| formula | space group | case | method | mean distance to the closest neighbouring atom [angstrom] | avg. NN distance at the Ag site (4 neighbors) [angstrom] |
|---|---|---|---|---|---|
| Cs2Ag2SeTe | P4mm | on the lattice of Cs2Na2SeTe | r2SCAN meta-GGA | 3.192 | 2.940 |